DFT results

Within DFT-HSE06, a (001) film of Ti5O2 (about 8 Å thick, with Hf for the outermost Ti) is found to have a WF of 2.89 eV.
Within vdW-DF2, Ag-site Au (Au_Ag) (site 6 of 6) in trigonal CuAg2 (P3m1, #156) (1 out of 24) is found to have a DOS within ~0.4 eV of EF of 0.260 states/eV per atom.
monoclinic AlGa3InP5 (Cm, #8) was studied in HSE12, where its calculated minimum vertical band gap equals 2.401 eV.
Within rev-vdW-DF2, neutral antisite Ge on the S sublattice (Ge_S) (site 1 of 2) in trigonal Sn3GeS2Se6 (P3m1, #156) (36-atom cell, chemical potentials of the pure elements) is found to have a formation enthalpy of 1.82 eV.
Within DFT-HSE06, a (001) surface slab of Zn5Mn2 (thickness ≈ 10 Å, indexed as {11-23} in the underlying hexagonal cell, Ni substituted for the outermost Mn) (remark: doubtful) is found to have a WF of 4.13 eV.
Fe-site Os (Os_Fe) in α-FeSi2 (1 out of 8) was studied in TM, where its DOS within ~0.4 eV of EF equals 0.386 states/eV per atom.
a (0 1 0)-oriented monoclinic RbCl2F surface (Cm, #8) (t_film = 6.9 Å) was studied in DFT (LDA), where its EA equals 3.86 eV.
The (010) surface of SrW2O6 (C2/m) (17.6 Å film) was studied in r²SCAN+rVV10, where its EA equals 4.62 eV.
Within DFT-HSE06, a (3 1 1)-oriented cubic Ag3Pt surface (Pm-3m, #221) (t_film = 6.0 Å) (remark: doubtful: it includes the strain energy of another functional's geometry) is found to have a surface formation energy of 1.16 J/m^2.
A 2D sheet of monoclinic Mo2Nb2S3Se5 (Cm, #8) (1 ML) was studied in HSE06+D3(BJ) (remark: doubtful: it includes the strain energy of another functional's geometry), where its ΔHf equals -0.81 eV/atom.
Ge substituting for Al (next to 6 Al, 2 Cu, 2 Ti and 2 W) in Ti2WCuAl8 (Amm2) (1 in 24) was studied in DFT-r2SCAN, where its cell parameter a equals 7.991 Å, its b-axis lattice constant equals 3.877 Å, its cell length c equals 11.73 Å, its mean distance between the dopant and its 12 nearest neighbours equals 2.796 Å and its relative change in mean atomic volume equals 0.076 %.
Within DFT-PBEsol, MgLu2B6 (P6/mmm) is found to have a bulk modulus of 175 GPa.
The (100) surface of TiGeO4 (C2/m) (4.7 Å film) was studied in DFT (LDA) (remark: doubtful: it includes the strain energy of another functional's geometry), where its surface formation energy equals 1.53 J/m^2.
tetragonal Al12NbTaTi2 (P4/mmm, #123) was studied in BEEF-vdW, where its DOS within ~0.4 eV of EF equals 0.314 states/eV per atom.
a (1 0 0)-oriented tetragonal Be2CaN2 surface (I4/mcm, #140) (t_film = 11.1 Å) was studied in DFT-r2SCAN, where its ionization energy equals 5.35 eV.
Within DFT-HSE06, neutral Li in an interstitial position (Li_i) in monoclinic Cd7MgSe6Te2 (C2, #5) (32-atom cell, chemical potentials of the pure elements) (remark: doubtful: it includes the strain energy of another functional's geometry) is found to have a formation enthalpy of 0.06 eV.